First-principles data

[HISS] α-Al2O3, vacancy–vacancy complex (VO–VO), total magnetic moment 1 μB for q = +3 and 0 μB for q = +2 (remark: one charge is never the lowest (negative U); the pair isn't bound at some charges): mass-weighted lattice relaxation ΔQ between the +3 and +2 charge states = 1.88 amu^½ Å, largest atomic displacement between the +3 and +2 charge states = 0.19 Å
[r2SCAN with half a core hole] amorphous ternary oxide containing gallium and zinc in a mole ratio of 1 to 5, O atom (neighbours Zn at 1.92 Å (which has 4 O), Zn at 1.92 Å (3 O), Zn at 1.99 Å (4 O), Zn at 2.08 Å (4 O)), pristine structure from quench run 5, 1 eV line broadening, absolute energy scale set by the measured peak of ZnO (remark: such values missed their lab check; a learned potential made the glass): O K-edge XANES onset energy at σ = 0.25 Mb = 532.00 eV, normalized first moment of the O K-edge XAS spectrum over 528–548 eV = 538.95 eV, O K-edge absorption peak energy (single peak) = 537.4 eV
[HSE06] oxygen-vacancy–nitrogen complex near the interface of an amorphous Al2O3 film on amorphous InGaZnO4, a-Al2O3 side of interface 1, d = 2.0 Å (remark: one site in one model; a lower state of another sort isn't counted; a lower structure may be missing; the defect moves or rebonds away from this site; includes a wider rearrangement of the stack; an unsure charge correction; not checked against measurements): energy of reaction for passivation, atoms referenced to N2 molecules, Fermi energy at midgap of a-InGaZnO4 (negative = exothermic) = 0.26 eV, E_reaction (passivation by NH3, −3/2 H2) at E_F = E_midgap of a-InGaZnO4, negative for exothermic = 1.37 eV
[harmonic transition-state theory on r2SCAN+rVV10//rev-vdW-DF2] the reaction Cu(dmap)2* → Cu(CH3N(CH3)CH2C(CH3)O)(dmap)* + H* on Al-terminated θ-CuAl2(001) precovered with 2.7 C2H5 per nm², 1.83 nm² cell, dmap: 1-dimethylamino-2-propoxide (remark: the same calculation in rev-vdW-DF2 missed its lab check on clean surfaces' barriers; the surface itself rearranges; an adsorbed state may be short-lived; may be too fast, as any rise to the separated fragments isn't counted; further bonds break past the saddle): log10(k_1/s⁻¹), forward step, T = 200 °C = -5.5, log10(k_1/s⁻¹), forward step, T = 300 °C = -2.1, log10(k_1/s⁻¹), forward step, T = 400 °C = 0.3
[r2SCAN+rVV10] single adsorbed copper atom on (111)-oriented platinum strained 1.5% in biaxial tension (remark: this method missed its lab check on metal adatoms; the slab's magnetism may be an artefact): energy of adsorption from the free atom (negative for stable adsorption) = -3.761 eV
[r2SCAN] Pd on Ti's site in amorphous TiB2, mean over sites (remark: not checked against measurements; a learned potential made the glass): energy of substitution with Pd and Ti chemical potentials taken from the bulk elements = 1.91 eV
[ωB97X-D3(BJ)] reactant complex of the gas-phase protolysis Hf(N(CH3)2)3Cp + N2H4 → Hf(N(CH3)2)3(NH2NH) + CpH, multiplicity = 1: H-C bond distance (bond that forms during the reaction) = 2.94 Å, H–C Mayer BO (bond made in the reaction) = 0.00
[(RPA+rSE)@PBEsol//r2SCAN+rVV10] Ge(110), each top Ge atom capped by one H, after adsorption of 0.7 HCl nm⁻², reaction HCl(g) → HCl(surface, split or whole), 1.36 nm² surface cell (remark: r2SCAN+rVV10 missed its lab check on metals; a rebuilt layer, which a real surface needn't reach): mean ΔE_rxn from zero up to this coverage = -0.21 eV
[DD-PBE0 on HSE06 geometries] HfO2 [No. 29], Mg–Si complex (MgHf–SiHf), charge -1, spin 1/2, about C1 symmetry, nucleus: Hf with 7 O at 2.03 to 2.44 Å, 2.44 Å from the atom with the most spin (remark: this charge is never the stable one; the electron may be partly the host's own): Voronoi spin population of the atom = -0.004 electrons
[ωB97M-V//ωB97X-D3(BJ)] oxidative addition reaction RhCl(PF3) + SiHCl3 → RhH(SiCl3)Cl(PF3) in the gas phase (remark: this method missed its lab check on transition metals' reaction enthalpies): enthalpy change from reactants to products at 298 K = -168.6 kJ mol⁻¹, reaction Gibbs energy Δ_rG at 100 °C and 1 bar = -101.3 kJ mol⁻¹, reaction Gibbs energy Δ_rG at 200 °C and 1 bar = -82.4 kJ mol⁻¹, reaction Gibbs energy Δ_rG at 300 °C and 1 bar = -63.7 kJ mol⁻¹, reaction Gibbs energy Δ_rG at 400 °C and 1 bar = -45.0 kJ mol⁻¹
[PBEsol (partly with r2SCAN force constants) + T-matrix and Boltzmann transport] beta-Si3N4, Zn interstitial (Zn_i), neutral defects, 1 × 10²⁰ cm⁻³, directionally averaged (remark: the same calculation in r2SCAN missed its lab check; this method makes the pure crystal's conductivity far too high; rough, as an atom is too loosely held to be harmonic): κ_ph at 300 K for a 20 nm phonon-boundary scattering length = 18.6 W m-1 K-1, κ_ph at 300 K for a 100 nm phonon-boundary scattering length = 38.8 W m-1 K-1, κ_ph at 300 K for a 1000 nm phonon-boundary scattering length = 68.0 W m-1 K-1
[PBEsol ΔSCF on r2SCAN+rVV10 geometries] hydroxylated wurtzite ZnO(10-10), with 3.0 terminal OH, 3.0 bridging OH and 3.0 H2O per nm², C atom (in C8H24N4Ta; bonded to 3 H and N; one of 8 alike) of the adsorbed product of the step O-H* + Ta(NMe2)5 → O-Ta(NMe2)4* + HNMe2, coverage 0.75 per nm² (remark: its lab check passed, but had no case like this; the product may have lower forms): C 1s core ionization energy (relative to the vacuum level of the surface with no adsorbate, calibrated using one experimental peak) = 289.72 eV
[LAK on r2SCAN geometries] amorphous mixed oxide of indium, gallium and zinc in the atomic proportions 2:3:1, Ga atom (bonded to 5 O; 3.31 Å from the defect) at interstitial H (charge -1; as H on metal; nearest metals Zn at 1.7 Å, Ga at 2.0 Å, In at 2.2 Å, In at 2.3 Å and Zn at 2.9 Å) (remark: such values missed their lab check; a learned potential made the glass; usually not the lowest form at this charge): C_Q (e²qQ/h) of ⁷¹Ga = -11.9 MHz
[PW6B95-D3(BJ)//ωB97X-D3(BJ)] the gas-phase abstraction Cu(dmap)2 + CH3 → Cu(CH3N(CH3)CHCH(CH3)O)(dmap) + CH4, dmap: 1-dimethylamino-2-propoxide (remark: the same calculation in ωB97M-V missed its lab check on activation energies): enthalpy of activation at 298 K (singlet pathway, from separated reactants) = 131.0 kJ mol⁻¹
[optB88-vdW//rev-vdW-DF2] H2O adsorbed on Mo(110) precovered with 6.2 I per nm², 1.12 nm² cell (remark: the same calculation in rev-vdW-DF2 missed its lab check on clean surfaces): binding energy to the surface (negative if bound) = -0.53 eV, shift in adsorption energy vs. the clean surface (positive if weaker) = 0.15 eV
[PBEsol on r2SCAN+rVV10 geometries] perovskite GdScO3, (110) film at -2% biaxial strain, space group Pnma, pseudocubic axes a ≤ b (remark: not checked against measurements): average BEC of Gd along a = 4.04 e, average Born effective charge of Gd along the b axis = 4.04 e, Born effective charge along c averaged over all Gd ions = 3.54 e, average BEC of Sc along a = 4.08 e, average Born effective charge of Sc along the b axis = 4.08 e, Born effective charge along c averaged over all Sc ions = 3.95 e